- Bi3AsO6 [C2/m, no. 12]: hybrid DFT (HSE06) calculated minimum direct band gap 3.10 eV
- Li3Ba3CaLuHfO9 [C2221, no. 20]: DFT (r2SCAN) modulus of rigidity 54 GPa, Young's modulus of elasticity 137 GPa